{"compound": "Pd3Au4AgSn8", "space_group": "P-3m1", "system": "Sb substituting for Sn (site 4 of 4), 1 in 24", "method": "DFT-r2SCAN", "lattice parameter along the a axis [Å]": 4.218, "unit-cell edge length c [Å]": 22.59, "average bond length at the dopant site (6 nearest neighbors) [Å]": 2.822, "ΔV/V (per-atom volumes) [%]": 0.191}
{"compound": "Cd2Dy", "space_group": "P6/mmm, No. 191", "method": "DFT-PBEsol", "lattice parameter along the a axis [Å]": 4.920, "unit-cell edge length c [Å]": 3.373, "calculated density [g/cm3]": 9.095, "mean nearest-neighbor separation [Å]": 2.995, "shortest interatomic distance [Å]": 2.841}
{"compound": "Ag3Pt2Y3", "space_group": "P-62m, No. 189", "method": "DFT-r2SCAN", "lattice parameter along the a axis [Å]": 7.412, "unit-cell edge length c [Å]": 3.672, "calculated density [g/cm3]": 9.319, "mean nearest-neighbor separation [Å]": 2.888, "mean nearest-neighbour (NN) distance of platinum for a coordination number of 9 [Å]": 2.916}
{"compound": "AlGa3Pd4La2", "space_group": "P-4m2, No. 115", "method": "DFT-r2SCAN", "lattice parameter along the a axis [Å]": 4.410, "unit-cell edge length c [Å]": 10.09}